Simulation summary

Q: What does ωB97M-V/SMD//B3LYP-D4 give for the aqueous cleavage of the Si-O bond of Si(CH2NH2)(OH)2-OSiH3 (a cluster model of a low-k film or a silane's monolayer) by H3PO4 (3 further explicit waters, etchant at 1 mol/L, associative path) (remark: this method missed its lab check)?
A: The gas-phase electronic contribution to the activation free energy at 25 °C is 75.0 kJ mol⁻¹, the implicit solvation term in ΔG‡ (25 °C) is -22.9 kJ mol⁻¹, the contribution of the zero-point energy change to the free energy of activation at 25 °C is -8.4 kJ mol⁻¹, the thermal enthalpy term in the activation free energy at 25 °C is -1.9 kJ mol⁻¹ and the contribution of the entropy of activation to ΔG‡ at 25 °C (−TΔS‡) is 8.1 kJ mol⁻¹.

Q: What does ωB97M-V/SMD//B3LYP-D4 give for hydrolytic cleavage of the scandium–oxygen bond of the Sc₂O₃ model compound ScF₂(H₂O)-OSc(OH)₂(H₂O) by H₃O⁺ in aqueous acid (3 further explicit waters, etchant at 1 mol/L, hydrolysis) (remark: this method missed its lab check; the metal has fewer neighbors than in many solids, so may react far more easily than its film; the metal may hold too few waters; ωB97M-V's barriers on metals are below measured ones; forms with a further bridge, which can be much lower, were left out)?
A: The gas-phase electronic contribution to the activation free energy at 25 °C is 29.4 kJ mol⁻¹, the implicit solvation term in ΔG‡ (25 °C) is 22.9 kJ mol⁻¹, the contribution of the zero-point energy change to the free energy of activation at 25 °C is -2.7 kJ mol⁻¹, the thermal enthalpy term in the activation free energy at 25 °C is -2.0 kJ mol⁻¹ and the contribution of the entropy of activation to ΔG‡ at 25 °C (−TΔS‡) is 2.9 kJ mol⁻¹.

Task: estimate the ωB97M-V/SMD//B3LYP-D4 result for the aqueous cleavage of the Si-N bond of Si(OH)3-NH2 (a cluster model of silicon nitride) by HF2⁻ (4 further explicit waters, etchant at 1 mol/L, associative path) (remark: this method missed its lab check; ωB97M-V's Si-N barriers are far below those from measured etch rates).
Answer: gas-phase electronic contribution to the activation free energy at 25 °C -2.4 kJ mol⁻¹, implicit solvation term in ΔG‡ (25 °C) -49.5 kJ mol⁻¹, contribution of the zero-point energy change to the free energy of activation at 25 °C 22.0 kJ mol⁻¹, thermal enthalpy term in the activation free energy at 25 °C -4.0 kJ mol⁻¹ and contribution of the entropy of activation to ΔG‡ at 25 °C (−TΔS‡) 57.7 kJ mol⁻¹

Q: What does ωB97M-V/SMD//B3LYP-D4 give for the aqueous cleavage of the B-O bond of B(OH)F-OSi(OH)₃ (a cluster model of borosilicate glass) by two HF (3 further explicit waters, etchant at 1 mol/L, its parts already together, associative path) (remark: this method missed its lab check; rough, as its top isn't a saddle; a lower path may exist)?
A: The gas-phase electronic contribution to the activation free energy at 25 °C is -19.2 kJ mol⁻¹, the implicit solvation term in ΔG‡ (25 °C) is 79.5 kJ mol⁻¹, the contribution of the zero-point energy change to the free energy of activation at 25 °C is -10.9 kJ mol⁻¹, the thermal enthalpy term in the activation free energy at 25 °C is 5.0 kJ mol⁻¹ and the contribution of the entropy of activation to ΔG‡ at 25 °C (−TΔS‡) is -13.5 kJ mol⁻¹.

Task: estimate the ωB97M-V/SMD//B3LYP-D4 result for the aqueous cleavage of the Si-N bond of Si(NH2)3-N(SiH3)2 (a cluster model of silicon nitride) by HF with H3PO4 (3 further explicit waters, etchant at 1 mol/L, its parts already together, associative path) (remark: this method missed its lab check; probably overstates the barrier, as another protonated group would leave first; rough, as its top isn't a saddle; ωB97M-V's Si-N barriers are far below those from measured etch rates).
Answer: gas-phase electronic contribution to the activation free energy at 25 °C 219.4 kJ mol⁻¹, implicit solvation term in ΔG‡ (25 °C) -100.1 kJ mol⁻¹, contribution of the zero-point energy change to the free energy of activation at 25 °C -1.5 kJ mol⁻¹, thermal enthalpy term in the activation free energy at 25 °C -2.7 kJ mol⁻¹ and contribution of the entropy of activation to ΔG‡ at 25 °C (−TΔS‡) 4.6 kJ mol⁻¹

Task: estimate the ωB97M-V/SMD//B3LYP-D4 result for the aqueous cleavage of the Si-O bond of Si(C(CH3)3)(OH)2-OSiH3 (a cluster model of a low-k film or a silane's monolayer) by H3PO4 (3 further explicit waters, etchant at 1 mol/L, associative path) (remark: this method missed its lab check).
Answer: gas-phase electronic contribution to the activation free energy at 25 °C -20.9 kJ mol⁻¹, implicit solvation term in ΔG‡ (25 °C) 42.9 kJ mol⁻¹, contribution of the zero-point energy change to the free energy of activation at 25 °C 14.4 kJ mol⁻¹, thermal enthalpy term in the activation free energy at 25 °C -5.1 kJ mol⁻¹ and contribution of the entropy of activation to ΔG‡ at 25 °C (−TΔS‡) 69.2 kJ mol⁻¹

Q: What does ωB97M-V/SMD//B3LYP-D4 give for aqueous H₂O₂/NH₃ oxidation of the Si-H bond, with Si(OSiH₃)(SiH₃)₂-H as a cluster model of the native oxide of silicon (3 further explicit waters, etchant at 1 mol/L, its parts already together, multistep oxidation) (remark: this method missed its lab check; probably too high, as this functional overestimates saddles with a long O-O bond)?
A: The gas-phase electronic contribution to the activation free energy at 25 °C is 32.2 kJ mol⁻¹, the implicit solvation term in ΔG‡ (25 °C) is -11.2 kJ mol⁻¹, the contribution of the zero-point energy change to the free energy of activation at 25 °C is 3.8 kJ mol⁻¹, the thermal enthalpy term in the activation free energy at 25 °C is -0.5 kJ mol⁻¹ and the contribution of the entropy of activation to ΔG‡ at 25 °C (−TΔS‡) is 58.2 kJ mol⁻¹.

Q: What does ωB97M-V/SMD//B3LYP-D4 give for the aqueous cleavage of the Si-O bond of Si(OH)F2-OSiH3 (a cluster model of SiO2) by H3PO4 (4 further explicit waters, etchant at 1 mol/L, associative path) (remark: this method missed its lab check)?
A: The gas-phase electronic contribution to the activation free energy at 25 °C is -56.7 kJ mol⁻¹, the implicit solvation term in ΔG‡ (25 °C) is 39.8 kJ mol⁻¹, the contribution of the zero-point energy change to the free energy of activation at 25 °C is 7.2 kJ mol⁻¹, the thermal enthalpy term in the activation free energy at 25 °C is -2.0 kJ mol⁻¹ and the contribution of the entropy of activation to ΔG‡ at 25 °C (−TΔS‡) is 59.7 kJ mol⁻¹.

Task: estimate the ωB97M-V/SMD//B3LYP-D4 result for the aqueous cleavage of the Si-C bond of SiF3-CH2SiH3 (a cluster model of SiC or SiCO) by F⁻ with NH4⁺ (3 further explicit waters, etchant at 1 mol/L, its parts already together, associative path) (remark: this method missed its lab check).
Answer: gas-phase electronic contribution to the activation free energy at 25 °C 193.2 kJ mol⁻¹, implicit solvation term in ΔG‡ (25 °C) -71.1 kJ mol⁻¹, contribution of the zero-point energy change to the free energy of activation at 25 °C -7.6 kJ mol⁻¹, thermal enthalpy term in the activation free energy at 25 °C -4.7 kJ mol⁻¹ and contribution of the entropy of activation to ΔG‡ at 25 °C (−TΔS‡) 11.6 kJ mol⁻¹

Task: estimate the ωB97M-V/SMD//B3LYP-D4 result for the aqueous oxidation of the Si-Si bond of Si(SiH3)3-SiH3 (a cluster model of silicon) by H2O2 with F⁻ (3 further explicit waters, etchant at 1 mol/L, its parts already together, multistep oxidation) (remark: this method missed its lab check).
Answer: gas-phase electronic contribution to the activation free energy at 25 °C -28.1 kJ mol⁻¹, implicit solvation term in ΔG‡ (25 °C) 72.1 kJ mol⁻¹, contribution of the zero-point energy change to the free energy of activation at 25 °C -2.4 kJ mol⁻¹, thermal enthalpy term in the activation free energy at 25 °C 5.9 kJ mol⁻¹ and contribution of the entropy of activation to ΔG‡ at 25 °C (−TΔS‡) 39.3 kJ mol⁻¹

Q: What does ωB97M-V/SMD//B3LYP-D4 give for the aqueous Sn(OH)₃-OSn(OH)₃ + H₃PO₄ reaction (Sn–O cleavage, SnO₂ cluster model) (6 further explicit waters, etchant at 1 mol/L, a path on which the metal first binds the new group) (remark: this method missed its lab check; the metal has fewer neighbors than in many solids, so may react far more easily than its film; the metal may hold too few waters; ωB97M-V's barriers on metals are below measured ones; forms with a further bridge, which can be much lower, were left out)?
A: The gas-phase electronic contribution to the activation free energy at 25 °C is 77.9 kJ mol⁻¹, the implicit solvation term in ΔG‡ (25 °C) is -1.7 kJ mol⁻¹, the contribution of the zero-point energy change to the free energy of activation at 25 °C is -7.7 kJ mol⁻¹, the thermal enthalpy term in the activation free energy at 25 °C is 1.8 kJ mol⁻¹ and the contribution of the entropy of activation to ΔG‡ at 25 °C (−TΔS‡) is -5.6 kJ mol⁻¹.

Task: estimate the ωB97M-V/SMD//B3LYP-D4 result for the aqueous cleavage of the Ga-N bond of Ga(NH2)2(NH3)-NHGa(NH2)2(NH3) (a cluster model of GaN) by HF with H3O⁺ (3 further explicit waters, etchant at 1 mol/L, its parts already together, a path on which the metal first binds the new group) (remark: this method missed its lab check; the metal has fewer neighbors than in many solids, so may react far more easily than its film; the metal may hold too few waters; ωB97M-V's barriers on metals are below measured ones; forms with a further bridge, which can be much lower, were left out).
Answer: gas-phase electronic contribution to the activation free energy at 25 °C 112.0 kJ mol⁻¹, implicit solvation term in ΔG‡ (25 °C) -38.0 kJ mol⁻¹, contribution of the zero-point energy change to the free energy of activation at 25 °C -5.8 kJ mol⁻¹, thermal enthalpy term in the activation free energy at 25 °C -0.3 kJ mol⁻¹ and contribution of the entropy of activation to ΔG‡ at 25 °C (−TΔS‡) -0.9 kJ mol⁻¹

Task: estimate the ωB97M-V/SMD//B3LYP-D4 result for Si-O bond breaking by aqueous HF/H₃PO₄ etchant in the Si(CH₃)(OH)₂-OSi(OH)₃ cluster model of low-k carbon-doped oxide (3 further explicit waters, etchant at 1 mol/L, its parts already together, associative path) (remark: this method missed its lab check).
Answer: gas-phase electronic contribution to the activation free energy at 25 °C -62.6 kJ mol⁻¹, implicit solvation term in ΔG‡ (25 °C) 44.8 kJ mol⁻¹, contribution of the zero-point energy change to the free energy of activation at 25 °C 17.0 kJ mol⁻¹, thermal enthalpy term in the activation free energy at 25 °C -7.9 kJ mol⁻¹ and contribution of the entropy of activation to ΔG‡ at 25 °C (−TΔS‡) 74.9 kJ mol⁻¹

Q: What does ωB97M-V/SMD//B3LYP-D4 give for aqueous HO₂⁻ attack breaking the Si-O bond of Si(CH₃)(OH)₂-OSi(OH)₃, a low-k organosilicate cluster model, with no O-O cleavage in HO₂⁻ (3 further explicit waters, etchant at 1 mol/L, associative path) (remark: this method missed its lab check)?
A: The gas-phase electronic contribution to the activation free energy at 25 °C is 72.1 kJ mol⁻¹, the implicit solvation term in ΔG‡ (25 °C) is -1.8 kJ mol⁻¹, the contribution of the zero-point energy change to the free energy of activation at 25 °C is -1.8 kJ mol⁻¹, the thermal enthalpy term in the activation free energy at 25 °C is -0.8 kJ mol⁻¹ and the contribution of the entropy of activation to ΔG‡ at 25 °C (−TΔS‡) is 2.2 kJ mol⁻¹.

Q: What does ωB97M-V/SMD//B3LYP-D4 give for Si-Ge bond breaking by NH₂O⁻(aq) in SiGe modeled as a SiH₂(OH)-GeH₃ cluster (3 further explicit waters, etchant at 1 mol/L, associative path) (remark: this method missed its lab check; ωB97M-V's barriers for Ge and SiGe are far above those from measured etch rates)?
A: The gas-phase electronic contribution to the activation free energy at 25 °C is 26.3 kJ mol⁻¹, the implicit solvation term in ΔG‡ (25 °C) is 0.7 kJ mol⁻¹, the contribution of the zero-point energy change to the free energy of activation at 25 °C is -3.0 kJ mol⁻¹, the thermal enthalpy term in the activation free energy at 25 °C is -2.8 kJ mol⁻¹ and the contribution of the entropy of activation to ΔG‡ at 25 °C (−TΔS‡) is 9.3 kJ mol⁻¹.

Task: estimate the ωB97M-V/SMD//B3LYP-D4 result for the aqueous cleavage of the Si-O bond of Si(OH)2-O in the ring Si(OH)2O(SiH2O)2 (a cluster model of strained SiO2) by HO2⁻ (keeping its O-O bond) (3 further explicit waters, etchant at 1 mol/L, associative path) (remark: this method missed its lab check).
Answer: gas-phase electronic contribution to the activation free energy at 25 °C 53.7 kJ mol⁻¹, implicit solvation term in ΔG‡ (25 °C) -4.4 kJ mol⁻¹, contribution of the zero-point energy change to the free energy of activation at 25 °C -1.7 kJ mol⁻¹, thermal enthalpy term in the activation free energy at 25 °C -1.9 kJ mol⁻¹ and contribution of the entropy of activation to ΔG‡ at 25 °C (−TΔS‡) 5.8 kJ mol⁻¹